Simulation summary

DFT-PBEsol gives Rb2AgIrCl6 [I4/m] (remark: doubtful) a hole mass (harmonic mean over directions) of 2.369 m_e.
r²SCAN+D3(BJ) predicts that ε-TaN [P-62m, no. 189] has a formation energy of -1.41 eV/atom. Measurements on TaN (hexagonal) find a formation enthalpy of -251 kJ/mol (298 K).
DFT (r2SCAN) predicts that CdSiF6 [R-3, no. 148] has a density of 4.285 g/cm³, a mean distance to the nearest neighbour of 1.761 Å, a lattice constant a of 5.008 Å, a lattice constant c of 13.62 Å and a mean distance from the Cd site to its 6 nearest neighbours of 2.234 Å.
DFT-PBEsol predicts that GaAl3P2Sb2 [P-4m2, no. 115] (+1% uniaxial strain along [001]) (remark: without LO-TO splitting) has a highest zone-center phonon frequency of 398 cm-1.